First-principles data

[LDA, an upper bound] O3 W1 [P63]: ferroelectric double-well depth = 5.2 meV atom⁻¹, energy barrier for polarization reversal = 5.2 meV atom⁻¹
[r2SCAN+rVV10, an upper bound] LaAsTe [Pnma]: ferroelectric double-well depth = 0.0 meV atom⁻¹, energy barrier for polarization reversal = 0.0 meV atom⁻¹
[r2SCAN] K2 O3 Pb1 Sn1 [P21]: ferroelectric double-well depth = 9.7 meV atom⁻¹, energy barrier for polarization reversal = 9.7 meV atom⁻¹